Computed values

## In4Al2P3As3 in P3m1, Fe substituting for Al (site 1 of 2), 1 in 8
HSE06 results
remark: doubtful: it includes the strain energy of another functional's geometry
ΔE$_{sub}$: 1.7 eV

## tetragonal FeRh$_{2}$Pt in P4/mmm, #123, neutral iron vacancy (V$_{\mathrm{Fe}}$), 32-atom cell, from the pure elements
r²SCAN+rVV10 results
defect formation enthalpy ΔH$_{f}$: 2.5 eV

## 9R Li (0001), 22.3 Å film
vdW-DF results
electronic DOS in a window of about ±0.2 eV centered on the Fermi energy: 0.492 states/eV per atom

## trigonal Ga$_{2}$AlAs$_{3}$ (10$\bar{1}$0) in P31m, #157, 6.0 Å film
GAM results
calculated band gap E$_{g}$: 1.0 eV